Simulation summary

With DFT (LDA), we obtain for the titanium(III) oxide(0001) surface (R$\bar{3}$c, No. 167) (11.5 Å film) a mean NN distance of 1.926 Å, a z$_{max}$ − z$_{min}$ of the slab's atomic positions of 10.19 Å and a minimum nearest-neighbour distance of 1.808 Å.
With DFT-PBEsol, we obtain for the (11-20) surface of GaAl3Sb4 (R3m) (4.4 Å film) a mean NN distance of 2.618 Å, a z$_{max}$ − z$_{min}$ of the slab's atomic positions of 2.781 Å and a minimum nearest-neighbour distance of 2.604 Å.